r2SCAN meta-GGA predicts that B-site Hf (Hf_B) in BN (space group F-43m) (remark: this charge state isn't settled) has a distance from the Hf atom to its nearest neighbour, N (charge 0) of 1.87 Å and a displacement of the Hf atom from the lattice site (charge 0) of 0.17 Å.

r2SCAN meta-GGA gives Ga-site Hf (Hf_Ga) in GaN a distance from the Hf atom to its nearest neighbour, N (charge +1) of 2.03 Å and a displacement of the Hf atom from the lattice site (charge +1) of 0.04 Å.